We ran r2SCAN+rVV10 on a vanadium dopant on an Ir site in CsCl-type IrAl (1-in-16 replacement) and found that its substitution energy E$_{sub}$ is 0.9 eV.
We ran BEEF-vdW on a Ga dopant on a Zn site (Ga$_{Zn}$) (4-fold site) in orthorhombic Sr$_{2}$Zn$_{3}$InAl$_{4}$ [C222] (1-in-9 replacement) (remark: doubtful: it includes the strain energy of another functional's geometry) and found that its substitution energy E$_{sub}$ is -0.1 eV.
When a Cu dopant on a Zn site (Cu$_{Zn}$) (site 1 of 3) in orthorhombic Mg$_{2}$Zn$_{5}$O$_{7}$ [Imm2] (1-in-10 replacement) is calculated with HSE06 (remark: doubtful: it includes the strain energy of another functional's geometry), the substitution energy E$_{sub}$ is 2.3 eV.
We ran PET-OMat-S+D3(BJ) (machine-learned potential) on an I dopant on a Te site (I$_{Te}$) (4-fold site) in hexagonal K$_{6}$InTe$_{4}$Cl [P6$_{3}$mc] (1-in-8 replacement) and found that its substitution energy E$_{sub}$ is -0.4 eV.
When a P dopant on a Se site (P$_{Se}$) in stannite-type copper cadmium tin selenide (1-in-16 replacement) is calculated with HSE06 (remark: doubtful: it includes the strain energy of another functional's geometry), the substitution energy E$_{sub}$ is 1.6 eV.
We ran r²SCAN on Zn substituting for B in SrYBS4 [P21/m] (1 in 4) and found that its substitution energy E$_{sub}$ is 0.7 eV.
When Pb substituting for Ru (site 2 of 3) in BiRu3O6 [R3] (1 in 9) is calculated with r²SCAN, the substitution energy E$_{sub}$ is 0.2 eV.
When a Bi dopant on a Mn site (Bi$_{Mn}$) in rhombohedral Ag$_{4}$Mn$_{3}$Te$_{8}$ [R$\bar{3}$m] (1-in-6 replacement) is calculated with r²SCAN, the substitution energy E$_{sub}$ is 1.0 eV.
When an Al dopant on a Sn site (Al$_{Sn}$) in hexagonal PdAu$_{6}$Sn [P$\bar{6}$m2] (1-in-6 replacement) is calculated with r2SCAN+rVV10, the substitution energy E$_{sub}$ is -0.7 eV.
When Bi substituting for Sb in Sc4C2SbP [P-6m2] (1 in 4) is calculated with HSE06 (remark: doubtful: it includes the strain energy of another functional's geometry), the substitution energy E$_{sub}$ is 0.2 eV.
We ran PBEsol on a Ge dopant on an Al site (Ge$_{Al}$) (site 2 of 3) in monoclinic Ga$_{5}$Al$_{3}$Sb$_{8}$ [Cm] (1-in-6 replacement) (remark: doubtful) and found that its substitution energy E$_{sub}$ is 0.9 eV.
When Fe substituting for Cu in PtCu3 [Pm-3m] (1 in 24) is calculated with PET-OMat-S (machine-learned potential), the substitution energy E$_{sub}$ is 0.2 eV.
We ran BLYP+D3 on an In dopant on a Zn site (In$_{Zn}$) in triclinic ZnN$_{6}$ [P1] (1-in-4 replacement) (remark: doubtful: it includes the strain energy of another functional's geometry) and found that its substitution energy E$_{sub}$ is 1.2 eV.
We ran r²SCAN on a substitutional In atom (In$_{Al}$) in tetragonal Al (aluminum) [I4/mmm] (1-in-36 replacement) and found that its substitution energy E$_{sub}$ is 0.8 eV.
When a Se dopant on an As site (Se$_{As}$) (site 3 of 3) in monoclinic InGa$_{5}$PAs$_{5}$ [P2] (1-in-10 replacement) is calculated with BEEF-vdW (remark: doubtful: it includes the strain energy of another functional's geometry), the substitution energy E$_{sub}$ is 0.1 eV.
We ran SevenNet-0 (machine-learned potential) on a Sb dopant on a S site (Sb$_{S}$) in triclinic Pt$_{4}$SSe$_{6}$Te [P1] (1-in-4 replacement) (remark: doubtful: it includes the strain energy of another functional's geometry) and found that its substitution energy E$_{sub}$ is -0.4 eV.
When Bi substituting for Si (next to 3 C and 1 Ge) in SnSi3C2Ge2 [P3m1] (1 in 12) is calculated with PBEsol, the substitution energy E$_{sub}$ is 0.5 eV.
When a Sc dopant on a Zr site (Sc$_{Zr}$) in tetragonal ZrS (zirconium monosulfide) [P4/nmm] (1-in-16 replacement) is calculated with PBEsol, the substitution energy E$_{sub}$ is -0.6 eV.
When Ge substituting for Te in TlSe-type InGaTe2 [I4/mcm] (1 in 16) is calculated with r2SCAN+SOC (remark: doubtful: it includes the strain energy of another functional's geometry), the substitution energy E$_{sub}$ is 1.9 eV.
When a Cl dopant on a Se site (Cl$_{Se}$) (site 3 of 5) in trigonal Hf$_{3}$Ti$_{2}$Se$_{10}$ [P$\bar{3}$m1] (1-in-30 replacement) is calculated with PET-OMat-S+D3(BJ) (machine-learned potential), the substitution energy E$_{sub}$ is -0.9 eV.
We ran LDA on an Ir dopant on an In site (Ir$_{In}$) in tetragonal silver indium sulfide (1-in-8 replacement) (remark: doubtful: it includes the strain energy of another functional's geometry) and found that its substitution energy E$_{sub}$ is 3.1 eV.
When an Al dopant on a Ta site (Al$_{Ta}$) in rocksalt tantalum carbide (1-in-16 replacement) is calculated with HSE06 (remark: doubtful: it includes the strain energy of another functional's geometry), the substitution energy E$_{sub}$ is 1.9 eV.
When an Al dopant on a Cr site (Al$_{Cr}$) in hexagonal Cr$_{2}$GaN [P6$_{3}$/mmc] (1-in-16 replacement) is calculated with PBEsol (remark: doubtful: the cells may be in different spin or electronic states, so their differences needn't come from the stated change), the substitution energy E$_{sub}$ is 0.0 eV.
When As substituting for Sc (site 1 of 2) in Y3ScO6 [R-3] (1 in 4) is calculated with PBEsol, the substitution energy E$_{sub}$ is 7.1 eV.
We ran PBEsol+D3 on P substituting for S in Mg2Zn2STe3 [Pm] (1 in 4) (remark: doubtful: it includes the strain energy of another functional's geometry) and found that its substitution energy E$_{sub}$ is 2.4 eV.
When Cl substituting for F (site 1 of 5) in NaHf2VF11 [C2/m] (1 in 22) is calculated with PBEsol (remark: doubtful: two programs disagree under PBEsol), the substitution energy E$_{sub}$ is 2.9 eV.
When N substituting for C (site 2 of 2) in Lu4B3C4 [P2/m] (1 in 16) is calculated with PBEsol, the substitution energy E$_{sub}$ is -2.6 eV.
When a Te dopant on a Sb site (Te$_{Sb}$) (next to 4 Ga) in orthorhombic Ga$_{3}$AlSb$_{4}$ [Amm2] (1-in-16 replacement) is calculated with SevenNet-0 (machine-learned potential), the substitution energy E$_{sub}$ is -0.3 eV.
When an Au dopant on a Zn site (Au$_{Zn}$) (8-fold site) in rhombohedral Ca$_{4}$Zn$_{3}$Sn [R$\bar{3}$m] (1-in-12 replacement) is calculated with PBEsol, the substitution energy E$_{sub}$ is -1.1 eV.
We ran PET-OMat-S (machine-learned potential) on a Cu dopant on a Ru site (Cu$_{Ru}$) in tetragonal MgLaRu$_{2}$Ge$_{2}$ [P4mm] (1-in-8 replacement) and found that its substitution energy E$_{sub}$ is 0.9 eV.
We ran HSE06 on a Cd dopant on a Pd site (Cd$_{Pd}$) in tetragonal SrPd$_{2}$GeP [I4mm] (1-in-10 replacement) and found that its substitution energy E$_{sub}$ is 1.2 eV.
When a Ta dopant on a Co site (Ta$_{Co}$) in full-Heusler MnCo$_{2}$Si (1-in-16 replacement) is calculated with HSE06 (remark: doubtful: it includes the strain energy of another functional's geometry), the substitution energy E$_{sub}$ is 2.6 eV.